Calculated properties

* step SiCH3* + H* → CH4* + Si* on the (0001) facet of Ru: harmonic transition-state theory on r2SCAN+rVV10//rev-vdW-DF2 (remark: the same calculation in rev-vdW-DF2 missed its lab check on barriers; only an estimate, as no saddle converged) log10 of the forward rate constant in s⁻¹ at 200 °C, per site at unit coverages -11.5, log10 of the forward rate constant in s⁻¹ at 300 °C, per site at unit coverages -7.1, log10 of the forward rate constant in s⁻¹ at 400 °C, per site at unit coverages -4.0, lg(k$_{rev}$/s⁻¹) at 300 °C, site-normalised, unit coverages -0.4
* substitutional aluminum at the Hf site in the 180° polarization domain wall lying on (010) in Pca2_1 Hf$_{0.5}$Zr$_{0.5}$O$_{2}$, tetragonal pattern unchanged across the wall, polar layers unshifted, cations ordered in alternating planes ⊥ c, charge q = -1, defect position (0, 0, 0) in nonpolar parent-cell coordinates, wall area 53 Å²/defect, non-crossing wall motion (each O stays in its own cation tetrahedron): HSE06 on r2SCAN+rVV10 geometries (remark: not checked against measurements; the wall slides freely from some places; uncorrected for its images' field, which can attract the wall) overall migration barrier of the domain wall past the defect in the easier direction 0.481 eV, maximum cumulative energy rise as the domain wall passes the defect, harder direction 0.482 eV
* initially bare Al(110), after adsorbing 2.2 S per nm², reaction S(g) → S(surface), 0.90 nm² cell: rev-vdW-DF2//r2SCAN+rVV10 (remark: r2SCAN+rVV10 missed its lab check) average reaction energy from zero to this coverage -4.90 eV
* gas-phase dissociative electron attachment e⁻ + MoCl4(NCMe)2 → MoCl4(NCMe)⁻ + MeCN, NCMe: acetonitrile: PBE0-D3(BJ)//ωB97X-D3(BJ) (remark: not checked against measurements) reaction threshold energy from thermochemistry at 0 K -1.81 eV
* the reaction Cu(cyclo[CCHCHCHCH])(P(CH3)3)* → Cu(P(CH3)3)* + cyclo[CCHCHCHCH]* on Cu(111): harmonic transition-state theory on rev-vdW-DF2 (remark: this method missed its lab check on barriers) log10(k$_{f}$/s⁻¹) at 200 °C 4.5, log10(k$_{f}$/s⁻¹) at 300 °C 6.1, log10(k$_{f}$/s⁻¹) at 400 °C 7.3, lg(k$_{rev}$/s⁻¹) at 300 °C, site-normalised, unit coverages 13.1
* non-crystalline In–Ga–Zn oxide with [In]:[Ga]:[Zn] = 5:1:6, Zn atom (neighbours O at 1.90, 1.92 and 1.94 Å; nearest metal Ga at 2.69 Å; 5.12 Å from the defect) at an O vacancy holding one H (charge 0; as H on metal; the missing O was bonded to 3 In and 1 Ga; nearest metals In at 2.2 Å, Ga at 2.5 Å, In at 2.7 Å, In at 2.9 Å and Zn at 3.4 Å): HSE06 on r2SCAN geometries (remark: a learned potential made the glass; it may ionize in a larger cell; this form is never the stable one in HSE06) s-orbital spin population in the atom's PAW sphere 0.036 electrons, p-projected spin density integrated over the atomic PAW sphere 0.052 electrons, n$_{d}$↑ − n$_{d}$↓ in the atom's PAW sphere 0.017 electrons
* CH$_{3}$CH$_{2}$I(ads) → CH$_{2}$CH$_{2}$I(ads) + H(ads) on Mo(110) at a CH$_{2}$CHCH$_{2}$ precoverage of 2.7 nm⁻², simulation cell of 1.12 nm² in the surface plane: harmonic transition-state theory on rev-vdW-DF2 (remark: this method missed its lab check on clean surfaces' barriers; the barrier may be too high, as the path starts above the reactants' lowest state; any barrier to entering the layer is left out; the saddle is mainly another motion than the bond's breaking; further bonds break past the saddle) base-10 logarithm of the reaction probability per incident gas molecule at 300 °C, if not blocked by the layer 0.0
* diamond cubic Si (space group Fd-3m), As on Si's site next to a vacancy of Si, net spin 1 μB at charge 0 and 0 μB at charge -1: DD-r2SCAN + one-dimensional multiphonon theory with HSE06 coupling (remark: the spin is unsure; a lower electronic state was found; such values missed their lab check badly, and real capture can be far faster) σ$_{n}$ (direct multiphonon, 300 K, q = 0) 1e-13 cm²